## Sc2Mn3Ni (#194)
r2SCAN + spin-orbit coupling results
magnetic anisotropy constant: 0.86 MJ/m³
magnetic anisotropy energy: 0.17 meV per magnetic atom
magnetic anisotropy field: 6.6 T
magnetic hardness parameter: 3.18
bound on the energy product: 21 kJ/m³

## HfTi2Zn9 (#166)
r2SCAN + spin-orbit coupling results
magnetic anisotropy constant: -0.054 MJ/m³
magnetic anisotropy energy: -0.030 meV per magnetic atom

## CoIr3Ga4 (#139)
r2SCAN + spin-orbit coupling results
magnetic anisotropy constant: 2.00 MJ/m³
magnetic anisotropy energy: 1.3 meV per magnetic atom

## CsGdTe2 (#166)
r2SCAN + spin-orbit coupling results
magnetic anisotropy constant: 0.25 MJ/m³
magnetic anisotropy energy: 0.25 meV per magnetic atom

## LaCoAg (#51)
r2SCAN + spin-orbit coupling results
magnetic anisotropy constant: 0.11 MJ/m³
magnetic anisotropy energy: 0.048 meV per magnetic atom

## rhombohedral Y2Co17
r2SCAN + spin-orbit coupling results
magnetic anisotropy constant: 0.29 MJ/m³
magnetic anisotropy energy: 0.025 meV per magnetic atom
measured: magnetic anisotropy constant = -0.34 MJ/m³ (Th2Zn17 type)

## Mn2FeSi (#47)
r2SCAN + spin-orbit coupling results
magnetic anisotropy constant: 0.22 MJ/m³
magnetic anisotropy energy: 0.022 meV per magnetic atom

## Cr2NiPd9 (#123)
r2SCAN + spin-orbit coupling results
magnetic anisotropy constant: 0.063 MJ/m³
magnetic anisotropy energy: 0.023 meV per magnetic atom

## PbFCl-type EuBrF (P4/nmm)
r2SCAN + spin-orbit coupling results
magnetic anisotropy constant: 0.55 MJ/m³
magnetic anisotropy energy: 0.22 meV per magnetic atom

## ZrTi2In4 (#139)
r2SCAN + spin-orbit coupling results
magnetic anisotropy constant: 0.16 MJ/m³
magnetic anisotropy energy: 0.074 meV per magnetic atom

## CoPd4Au (#47)
r2SCAN + spin-orbit coupling results
magnetic anisotropy constant: 2.05 MJ/m³
magnetic anisotropy energy: 1.1 meV per magnetic atom
magnetic anisotropy field: 13 T
magnetic hardness parameter: 3.96
bound on the energy product: 33 kJ/m³

## Cu3NiSe4 (P-43m)
r2SCAN + spin-orbit coupling results
magnetic anisotropy constant: 0.032 MJ/m³
magnetic anisotropy energy: 0.031 meV per magnetic atom